Simulation summary

Mn2CoGe in P4/mmm, -1.5% (001) biaxial strain by HSE12 (remark: doubtful: it relaxed to a cell whose proportions differ from the given one's by over 8%) -> volume 14.9 Å³ per atom
ZrRuCuAl in F-43m by MACE-MPA-0 (machine-learned potential) (remark: without LO-TO splitting) -> highest zone-center phonon frequency 254 cm⁻¹
AuGaCl4 in P-1 by rev-vdW-DF2 (remark: doubtful) -> hole mass (harmonic mean over directions) 3.633 m_e
CrMoCN in P3m1, +2% (0001) biaxial strain by r2SCAN+rVV10 -> density of states within about 0.2 eV of the Fermi level 0.527 states/eV per atom, mean Fermi velocity 3.854 10⁵ m/s, energy relative to the unstrained cell 15.48 meV/atom, mean in-plane stress, positive in tension 13.17 GPa